DFT results

A (100) slab of C5 Cr12 Ti12 [No. 216] was studied in r2SCAN, where its specific surface energy equals 2.39 J/m^2.
Within r2SCAN+U, the (02-21) surface of La2CuAlO6 [R-3] (remark: may be polar) is found to have a specific surface energy of 1.48 J/m^2.
Within r2SCAN+U, Cs13Fe17O32 [I-4] is found to have a net magnetic moment μ of 1.34 μB/atom.
Within r2SCAN, ScWCu2C [I4/mmm] is found to have a net magnetic moment μ of 0.00 μB/atom.